{"formula": "OH-terminated amorphous HfO2 (6.7 OH nm⁻²)", "case": "C atom (bonded to 3 H and Si; one of 3 alike) of intact adsorbed trimethyl(pyrrolidino)silane, coverage = 0.84/nm2", "xc": "PBEsol ΔSCF on r²SCAN+rVV10 geometries", "remark": "its lab check passed, but had no case like this; one small patch, and a learned potential made the glass", "binding energy Eb of the carbon 1s level with respect to the vacuum level of the surface without adsorbates (calibrated to one measured line) [eV]": 289.06}
{"formula": "amorphous SiO2 surface with an OH density of 4.1 nm⁻²", "case": "reaction O-SiH2(NHtBu)* + H2O → O-SiH2(OH)* + tBuNH2 (co-reactant's ligand exchange; following O-H* + SiH2(NHtBu)2 → O-SiH2(NHtBu)* + tBuNH2; the grafted Si is bonded to one O of the surface), 1.45 nm² slab cell", "xc": "ωB97M-V//r²SCAN+rVV10 with a CCSD(T) cluster correction", "remark": "not checked against measurements; one patch of a glass that a learned potential made", "pre-reaction adsorption energy, negative when bound [eV]": -0.42, "reaction energy from separated reactants to separated products [eV]": -0.21}
{"formula": "amorphous form of InGaZnO4", "case": "O atom (bonded to 2 Ga and 1 Zn; 3.88 Å from the defect) at an O vacancy holding one H (charge -1; as H on metal; the missing O was bonded to 2 In and 1 Zn; nearest metals In at 2.0 Å, In at 2.1 Å, Zn at 2.4 Å, Ga at 2.8 Å and Ga at 2.9 Å)", "xc": "r²SCAN", "remark": "such values missed their lab check; a learned potential made the glass; metals trap two of the electrons, and in HSE06 such forms are almost never as stable as charge +1", "C_Q(¹⁷O) [MHz]": 4.14, "quadrupolar asymmetry parameter ηQ": 0.26}
{"formula": "C2H2 on Si(100)-(2×1) where every dimer carries one OH on one atom and one H on the other, the OH always on the same side of the row", "case": "coverage 0.85 per nm², reacted: 2 of its C on 1 Si, inserted into a surface bond, and in the surface 1 Si-Si bond opened", "xc": "HSE06-D3//r²SCAN+rVV10", "remark": "not checked against measurements; other products may be lower", "E_ads for reactive adsorption from the gas phase (negative if exothermic) [eV]": -2.25}
{"formula": "m-ZrO2(-111) hydroxylated with 4.5 bridging OH nm⁻²", "case": "reaction [C5H7O2]* + MoO2Cl2 → Cl* + [C5H7O2]MoO2Cl* at a full inhibitor layer of acetylacetone (enol) (bound by Hacac + OH* → C5H7O2* + H2O; 3.0 per nm²), lateral cell area 1.33 nm², under 10 Pa of gas", "xc": "transition-state theory on r²SCAN+rVV10", "remark": "not checked against measurements; an unconfirmed saddle; with estimated vibrations", "log10 of the forward prefactor in s⁻¹ at 400 °C, with the adsorbed state as the initial state": 13.2, "lg(k/s⁻¹) for the reaction starting from the adsorbed state, 400 °C": 5.2}
{"formula": "Cu (111), bare", "case": "reaction RuO4 → RuO4* (between the inhibitors) at a full inhibitor layer of benzotriazole (bound by benzotriazole → C6H4N3* + ½ H2; 4.7 per nm²), lateral cell area: 1.48 nm²", "xc": "r²SCAN+rVV10", "remark": "not checked against measurements; the adsorbed precursor is ionized, so this holds only at about one per cell; the inhibitors move aside, over an unknown barrier; the top may be a constrained point on the way into the layer", "ETS − EIS, with the adsorbed state as initial state (IS) [eV]": 1.36}
{"formula": "Ru (0001), bare", "case": "reaction [C2H5S]* + Ru(EtCp)2 → EtCp* + [C2H5S]Ru(EtCp) (Ru(EtCp)2 = bis(ethylcyclopentadienyl)ruthenium) at a full inhibitor layer of diethyl sulfide (bound by Et2S → C2H5S* + C2H5*; 2.5 per nm²), lateral cell area 1.57 nm², under 10 Pa of gas", "xc": "transition-state theory on rev-vdW-DF2//r²SCAN+rVV10", "remark": "not checked against measurements; from a constrained structure, not a true saddle; with estimated vibrations", "lg(k/s⁻¹) for the reaction starting from the adsorbed state, 250 °C": -7.9}
{"formula": "Mo (110), bare", "case": "hexamethyldisilazane adsorbed, lateral cell area 1.12 nm², under 10 Pa of gas", "xc": "transition-state theory on rev-vdW-DF2//r²SCAN+rVV10", "remark": "this method missed its lab check on desorption", "common logarithm of the fraction of sites occupied by the intact molecule at equilibrium at 250 °C, disregarding reactions": -7.1}